* Cu3Au-type Ni3In: GGA-PBE mean atomic volume 13.1 Å^3/atom
* wurtzite MnN: GGA-PBEsol (remark: doubtful) relative energy vs. the sphalerite-type polymorph 96.45 meV atom⁻¹
* AlB3N4 (space group Imm2), at 2 gigapascals: GFN1-xTB (tight binding) electron effective mass m* 0.86 mₑ
* ordered K1.5Na1.5Bi (space group P-6m2): r²SCAN mean atomic volume 38.2 Å^3/atom